formula	space group	method	mean atomic volume [Å3/atom]
Cd<sub>2</sub>HgSeTe<sub>2</sub>	Imm2	Stillinger-Weber (force field)	31.8